{"formula": "unsupported (110) nanosheet comprising 6 cationic layers of t-ZrO2 (P42/nmc)", "case": "planes indexed using lattice constants 3.6, 3.6, 5.2 Å, after adsorption of 1 H2O on each face of the 26 Å² cell", "xc": "HSE06 on r2SCAN+rVV10 geometries", "remark": "not checked against measurements; the bare film is only metastable; it may have no barrier to the lower form; sensitive to the arrangement of H; only metastable", "IE shift vs. bare film (from bulk E_v, avg. of both faces) [eV]": -0.96}
{"formula": "Mn incorporated on the Si sublattice where Si-terminated CoSi2(111) meets Ru(0001) in a coincidence lattice", "case": "areal solute density 1/0.86 nm⁻², commensurate 7:13 surface cells, θ = 5.2°, ε(Ru) = 2%, 2%", "xc": "r²SCAN", "remark": "not checked against measurements; an idealized interface, with no sites tried inside the Ru; the conductor would break within itself first", "E_seg^FS, substitutional solute from bulk CoSi2 to the CoSi2 fracture surface (negative = bound) [eV]": -0.72}
{"formula": "cubic AlAs", "case": "vacancy–C defect pair (v_As–C_As), charge +2, Cs symmetry, local vibrational mode: the 7th highest of 8, in a phonon gap", "xc": "r²SCAN", "remark": "the structure may be metastable in r2SCAN", "fractional contribution to the mode's kinetic energy from the larger contributor of 2 aluminum atoms 2.03 Å from the defect's carbon": 0.23, "kinetic energy distribution (KED) fraction for the more weakly contributing of 2 Al atoms located 2.03 Å from the defect C": 0.20, "mode kinetic energy fraction on the defect C": 0.10, "normalized kinetic energy distribution (KED) weight in the mode for a neighboring Al atom 2.04 Å away from the defect's C": 0.07, "largest single-atom fractional contribution to the kinetic energy of the mode among 3 nearby arsenic atoms": 0.07, "mode kinetic energy fraction on the 2nd-largest contributor of 3 nearby As atoms": 0.06}
{"formula": "rearranged form of bare monoclinic HfO2(001), then modified (added HCl: 5.7 per nm²)", "case": "recoil ejection of HfCl2 from the surface, kick along the outward normal to the entire HfCl2 group with the ligands it shares with neighbours, 5 Hf–O and 1 Cl–Hf surface bonds, Hf 2.20 Å beneath the top atom, cell area 1.06 nm², 0 K", "xc": "PBEsol on r2SCAN geometries", "remark": "not checked against measurements", "neutral HfCl2 removal energy at frozen geometry [eV]": 16.95}
{"formula": "nitrogen dangling bond with three Ga neighbours plus an added F atom, near the interface of Si3N4 grown on the polar faces of Al0.25Ga0.75N", "case": "depth 1.0 Å in the Al0.25Ga0.75N, N-polar (000-1) face against Si3N4, interface 2", "xc": "r²SCAN", "remark": "one site in one model; the site was built around H, so may be tight; a lower structure may be missing; the passivant doesn't stay bonded at the defect; the defect moves or rebonds away from this site; its depth differs with its charge; not checked against measurements", "ΔE_b (positive if bound) with respect to F_i 6.0 Å deep in the Al0.25Ga0.75N, E_F at midgap(Al0.25Ga0.75N) [eV]": 1.18, "energy gained by moving F from an interstitial site 6.0 Å into Al0.25Ga0.75N to the bound site, E_F at the conduction-band edge of Al0.25Ga0.75N [eV]": 1.05}
{"formula": "BN", "sg": "F-43m", "case": "C on N's site next to C on N's site, charge -1, spin 1/2, about C2v symmetry, nucleus: B with 4 N at 1.56 to 1.57 Å, 3.97 Å from the atom with the most spin, mean of 2 alike", "xc": "HSE", "remark": "in a test radical the isotropic part was over 25% off the all-electron value", "¹¹B isotropic HFCC [MHz]": 2.69, "axial part b of the boron-11 hyperfine tensor (where A∥ = a + 2b) [MHz]": 0.97}
{"formula": "MgZn3Se4", "sg": "P-43m", "case": "Ru on Zn's site, an ordered alloy", "xc": "r²SCAN", "nearest-neighbour Ru–Se distance, charge state -1 [Å]": 2.55, "off-center displacement of Ru (charge state -1) [Å]": 0.00}
{"formula": "alpha-quartz O2Si", "sg": "#154", "case": "Cu–Ge defect pair (Cu_i–Ge_Si), charge state +1", "xc": "r²SCAN", "net atomic charge from Bader analysis for one O atom 1.2 Å from the center of the defect [e]": -1.44, "net atomic charge from Bader analysis for one O atom 1.6 Å from the center of the defect [e]": -1.46, "net atomic charge from Bader analysis for one O atom 2.6 Å from the center of the defect [e]": -1.44, "net atomic charge from Bader analysis for one Si atom 2.7 Å from the center of the defect [e]": 3.25, "net atomic charge from Bader analysis for one Si atom 2.9 Å from the center of the defect [e]": 3.25, "net atomic charge from Bader analysis for one O atom 2.9 Å from the center of the defect [e]": -1.43}
{"formula": "short-circuited Ru(0001)/wurtzite AlN(0001)/Ru(0001) capacitor", "case": "8 cation planes thick, hcp Ru strained to fit the film, abrupt single-domain model, with 1/3 N added for each outermost cation at its top interface, polarized away from the top interface, planes counted from the interface that the polarization points away from", "xc": "r2SCAN+rVV10", "remark": "not checked against measurements", "layer-resolved out-of-plane cation–anion polar shift (cation layer 1) [Å]": 0.56, "layer-resolved out-of-plane cation–anion polar shift (cation layer 2) [Å]": 0.60, "layer-resolved out-of-plane cation–anion polar shift (cation layer 3) [Å]": 0.60, "layer-resolved out-of-plane cation–anion polar shift (cation layer 4) [Å]": 0.60, "layer-resolved out-of-plane cation–anion polar shift (cation layer 5) [Å]": 0.60, "layer-resolved out-of-plane cation–anion polar shift (cation layer 6) [Å]": 0.60}
{"formula": "HfO4Zr", "sg": "#7", "case": "Si–Mg defect pair (Si_Hf–Mg_Hf), polar orthorhombic phase, Hf and Zr in alternate (001) planes, charge -1, spin 1/2, about C1 symmetry, nucleus: O with 1 Hf at 2.04 Å, 1 Zr at 2.15 Å and 1 O at 2.34 Å, with the most spin", "xc": "HSE", "remark": "this charge is never the stable one", "¹⁷O A-tensor eigenvalue of smallest magnitude [MHz]": 70.1, "¹⁷O principal hyperfine coupling constant (middle by magnitude) [MHz]": 72.1, "largest-magnitude principal value of the ¹⁷O hyperfine tensor [MHz]": -276, "core-polarization contribution to the ¹⁷O isotropic hyperfine coupling constant [MHz]": 99.5}
{"formula": "BP", "sg": "F-43m", "case": "cleavage on the (110) plane, cut between atomic planes 1.60 Å apart, with B and P outermost on both sides", "xc": "r²SCAN", "traction at a rigid opening displacement of 1.4 Å [GPa]": 21.5, "traction at a rigid opening displacement of 1.9 Å [GPa]": 8.38, "traction at a rigid opening displacement of 2.6 Å [GPa]": 2.22, "traction at a rigid opening displacement of 3.6 Å [GPa]": 0.40}
{"formula": "AlN(10-10), with one NH2 on each top Al and one H on each top N", "case": "band of the wag of NH2 bonded to Al (mixed with the bend of NH bonded to Al and Mo; the lower in wavenumber of 2 such; one mode per cell) at the reacting site after the step N-H* + MoO2Cl2 → N-MoO2Cl* + HCl, 0.9 nm² cell", "xc": "GGA-PBEsol", "remark": "not checked against measurements; the product may have lower forms; less sure, as it couples to atoms that were held", "IR band intensity per simulation cell (electric field along the surface normal) [km/mol]": 0.1}
{"formula": "interstitial Al in amorphous GeSe", "case": "charge +1, Fermi level at the gap centre, ⟨lowest-energy site⟩ averaged over the simulation cells", "xc": "r2SCAN+rVV10 on r2SCAN geometries", "remark": "not checked against measurements; a learned potential made the glass", "dissolution energy relative to bulk Al [eV]": -1.14, "solution energy referenced to the isolated Al atom [eV]": -4.88}
{"formula": "bimolecular gas-phase exchange WH2Cl3 + BH3 → WH3Cl2 + BH2Cl", "xc": "ωB97X-D3(BJ)", "r(W–H) for the bond formed in the first product [Å]": 1.68, "Mayer bond order between the newly bonded W and H atoms in the first product": 0.91, "W Hirshfeld charge (first product) [e]": 0.41}
{"formula": "hydroxylated cubic bixbyite In2O3(111) (3.4 bridging OH/nm²)", "case": "surface In atom (bonded to 5 O; 1.5 Å below the adsorbate-free surface's top heavy atom) beside the adsorbed product of the step O-GaEt2* + H2O → O-GaEt(OH)* + C2H6 (earlier: GaEt3 binds at O-H and loses Et as C2H6), coverage 0.56 × 10¹⁴ cm⁻²", "xc": "r2SCAN on r2SCAN+rVV10 geometries", "remark": "the product may have lower forms", "ground-state Bader charge of In [e]": 1.88, "final-state Bader charge of In, including the core-hole charge [e]": 2.28}
{"formula": "Mg in place of one Mo atom 2.5 Å below the Mo(111) surface", "xc": "RPBE on rescaled rev-vdW-DF2 geometries", "remark": "the same calculation in rev-vdW-DF2 missed its lab check on pure metals", "E_sub (Mg replacing Mo, solid Mg and Mo as references) [eV]": 1.29, "impurity segregation energy, E(this site) − E(same site type 5.2 Å deep) [eV]": -0.01}
{"formula": "bimolecular gas-phase exchange SiH2ClCH3 + SiH4 → SiH3Cl + SiH3CH3", "xc": "r2SCAN-D4//ωB97X-D3(BJ)", "remark": "not checked against measurements", "ΔH_rxn at 298 K [kJ mol⁻¹]": 12.0}
{"formula": "SiH2Cl2(ads) → SiH2Cl(ads) + Cl(ads) over O-precovered (12.3 per nm²) Ru/Si-terminated RuSi(110) of the CsCl type", "case": "supercell area of 0.97 nm²", "xc": "harmonic transition-state theory on RPBE//rev-vdW-DF2", "remark": "the surface itself rearranges; it may split as it lands; the layer has a lower arrangement that the search missed; the layer rearranges into a higher form than its reference, and a lower one may exist; the search may have missed a lower arrangement of the layer; may include a further rebuilding of the surface; only an estimate, as no saddle converged; the reactant is unbound in this method, so this means little", "decadic logarithm of the forward rate coefficient in s⁻¹ at 200 °C": -17.0, "decadic logarithm of the forward rate coefficient in s⁻¹ at 300 °C": -12.0, "decadic logarithm of the forward rate coefficient in s⁻¹ at 400 °C": -8.4}
{"formula": "amorphous InGaO_x (In/Ga = 1/5)", "case": "Ga atom (bonded to 4 O at 1.81 to 1.86 Å), melt-quench model no. 6, without defects", "xc": "LAK on r2SCAN geometries", "remark": "such values missed their lab check; a learned potential made the glass", "gallium-71 quadrupolar coupling C_Q [MHz]": -16.8}
{"formula": "polar orthorhombic (Pca21) HfO2 with Be on 3.12% of the cation sites and compensating vacancies on 1.56% of the O sites", "case": "film constrained in plane to the (001) net of the polar phase, biaxially strained by +2%, own lowest-energy orientation, alloy modeled by one Hf31BeO63 SQS", "xc": "r2SCAN+rVV10", "mean Bader charge on Be atoms [e]": 1.76, "mean Bader charge on Hf atoms [e]": 2.73, "mean Bader charge on O atoms [e]": -1.37}
{"formula": "reaction Zr(CH3)2Cp2* + H* → Zr(CH3)2(Cp)* + CpH* on Si-terminated ZrSi2(021) (axes c < a < b)", "xc": "harmonic transition-state theory on optB88-vdW//rev-vdW-DF2", "remark": "the same calculation in rev-vdW-DF2 missed its lab check on barriers; the saddle is only one stage's, and another may be higher; a much lower path may exist; DFT didn't follow the whole path", "log₁₀(k_1/s⁻¹), forward step, per site with θ = 1 for each adsorbed reactant, T = 200 °C": -12.3, "log₁₀(k_1/s⁻¹), forward step, per site with θ = 1 for each adsorbed reactant, T = 300 °C": -7.9, "log₁₀(k_1/s⁻¹), forward step, per site with θ = 1 for each adsorbed reactant, T = 400 °C": -4.7, "300 °C reverse rate constant per site at unit coverages, log10(k/s⁻¹)": -8.6}
{"formula": "cristobalite-like GeSe2", "sg": "#122", "case": "Mn on the Ge site", "xc": "DD-RSH-CAM", "remark": "a further charge may be stable; this method missed its lab check", "most positive thermodynamically stable charge state [e]": 1, "q_min (lowest stable charge state) [e]": -2}
{"formula": "gas-phase dissociation Hf(NMe2)(OEt)⁺ → Hf(OEt) + NMe2⁺ (rearranged)", "xc": "ωB97M-V//ωB97X-D3(BJ)", "remark": "not checked against measurements", "D(0 K) [eV]": 3.60}
{"formula": "cubic AsIn", "sg": "#216", "case": "(111)[11-2] shear loading, all other σ_ij = 0", "xc": "RPBE", "remark": "the same calculation in r2SCAN missed its lab check", "theoretical shear strength at the first true-stress peak [GPa]": 3.40}